Calculated properties

crystal & symmetry & system & method & one-dimensional root mean square displacement of germanium atoms at 298 K (PBEsol) [Å] \\
\hline
tetragonal Zr3Ge2 & P4/mbm, tetragonal & element: Ge & PBEsol, harmonic & 0.065 \\